CoCuAl2 in P4/mmm, (110) surface, 6.1 Å film
functional: MACE-MPA-0 (machine-learned potential)
surface energy per unit area: 1.50 J/m²

AlN, neutral Al vacancy in a sheet, 32-atom cell
functional: GGA-PBE
remark: doubtful
highest spin magnetic moment among all atomic sites: 0.576 μB

α-Sn(001) surface in Fd-3m, 5.0 Å film, hydrogen-capped
functional: GGA-PBE
CBM depth below vacuum: 3.88 eV

CaLiP in P31m
functional: mBJ
computed widest band gap in the vicinity of the Fermi level: 1.937 eV
computed energy separation between the highest filled and lowest empty states: 1.937 eV

Al2CuMg(001) surface in Cmcm, 14.2 Å film
functional: GGA-PBE
DOS within ~0.2 eV of E_F: 0.382 states/eV per atom

delta-SnAu in P63/mmc
functional: GGA-PBE
DOS within ~0.4 eV of E_F: 0.343 states/eV per atom

InY4N5 in Immm
functional: GGA-PBEsol
V/N: 13.9 Å3/atom

Al2InSc3Sb6 in P4mm
functional: GGA-PBE
a-axis lattice constant: 4.093 Å
c lattice constant: 18.49 Å

Ni2LuB2C in I4/mmm
functional: WC
remark: doubtful
DOS within ~0.4 eV of E_F: 0.408 states/eV per atom

rocksalt PbSe(110) surface, 8.7 Å film
functional: r²SCAN
computed min. direct gap: 1.396 eV
lab value: bulk PbSe (rocksalt, Fm-3m): smallest direct gap = 0.29 eV (300 K, direct)

MoC, (10-10) film, about 10 Å thick, with As for the outermost C
functional: r²SCAN
electron work function: 5.01 eV

ordered In0.5Ga0.5Se0.75Te0.25 in Pm
functional: PBE+D3(BJ)
G_VRH: 16.50 GPa
Young's modulus E in the Hill approximation: 41.06 GPa
ν (Hill average): 0.244